| formula | space group | functional | result |
|---|---|---|---|
| tetragonal Nb$_{14}$FePt | P4/mmm | r2SCAN meta-GGA | elastic constant (C11) 287 GPa; elastic constant (C12) 132 GPa; elastic constant (C13) 129 GPa; elastic constant (C33) 282 GPa; elastic constant (C44) 55.0 GPa; elastic constant (C66) 46.8 GPa |
| monoclinic RbNaPaS$_3$ | P2$_1$/m | r2SCAN+rVV10 | site moments (Pa) 0.89 μB |
| L12 Ag$_3$In | - | r2SCAN meta-GGA | interband ε2 (0.5 eV) 17; interband ε2 (0.75 eV) 26; interband ε2 (1 eV) 20; interband ε2 (1.25 eV) 17; interband ε2 (1.5 eV) 18; interband ε2 (2 eV) 6.9 |
| orthorhombic MgCl$_2$·4H$_2$O | Pbcn | r2SCAN+rVV10 | electron mass (along b) 0.42 m_e; electron mass (along c) 0.44 m_e; electron mass (along a) 0.48 m_e |
| tetragonal PbBiO$_2$I | I4mm | r2SCAN shifted to the HSE06 gap+SOC | theoretical onset above band gap 0.15 eV; onset of direct absorption at 10 per μm 2.78 eV; direct absorption at 589 nm 0.00 per μm; efficiency of an ideal solar cell 0.5 μm thick by direct absorption 16.7 % |
| Y6RuRh5 | Cmmm | r2SCAN meta-GGA | resistivity times mean free path along worst axis 17.4 ×10⁻¹⁶ Ω m² |
| NpTi2O6 | C2/m | r2SCAN meta-GGA | electron mass (at 4° from c) 5.6 m_e; electron mass (along b) 50 m_e |
| orthorhombic La$_2$NiSn$_6$ | Amm2 | r2SCAN meta-GGA | bulk modulus 65 GPa |
| monoclinic Ag(C$_4$H$_4$N$_2$)(NO$_2$) | C2/c | r2SCAN+rVV10 | gap slope with pressure 42.6 meV/GPa; theoretical gap slope with log volume -0.88 eV; theoretical least direct gap slope with log volume -0.88 eV; hydrostatic bulk modulus 20.8 GPa |
| rhombohedral Sc$_4$CoRu$_2$Ga | R-3m | r2SCAN meta-GGA | resistivity times mean free path along worst axis 34.4 ×10⁻¹⁶ Ω m² |
| Ce₃Cs₄Se₈U | #166 | r2SCAN+rVV10 | mean Bader charge (Cs) 0.77 e; mean Bader charge (Ce) 1.81 e; mean Bader charge (U) 1.86 e; mean Bader charge (Se) -1.30 e |
| orthorhombic Mg$_5$Pt$_6$Au | Immm | r2SCAN meta-GGA | interband ε2 (3 eV) 11; interband ε2 (5 eV) 5.8 |